First-principles data

| crystal | symmetry | theory | remark | enthalpy of formation [eV atom⁻¹] |
|---|---|---|---|---|
| BaPbZr2O6 | Pmm2 | DFT (PBEsol) | doubtful: it includes the strain energy of another functional's geometry | -2.95 |
| Mn2OTe | P3m1 | DFT (PBE) | doubtful | -0.56 |
| CdO4SnZn2 | P4mm | MACE-MPA-0 (machine-learned potential) | - | -1.13 |
| CoEuGe2 | Immm | PBE+U | - | -0.38 |